First-principles data

Task: estimate the HSE06 result for an interstitial Al atom (Al_i) in zinc-blende GaAs (F-43m, #216) (remark: the guest may have taken a host atom's site).
Answer: closest aluminum–arsenic distance, charge state +1 2.41 angstrom